Calculated properties

compound  system  method  remark  infrared intensity (per cell, field normal to the surface) [km/mol]
α-cristobalite SiO2(101) with 4.9 single silanols per nm²  band of the Si-O stretch of OH bonded to Ru and Si (mixed with the bend of CH bonded to two C and Ru; one mode per cell) at the reacting site before the step O-Ru(C5H5)* + H2O + H2O → O-Ru(OH)* + CpH + H2O (earlier: RuCp2 binds at O-H and loses Cp as CpH), 1.6 nm² cell  rev-vdW-DF2  not checked against measurements  14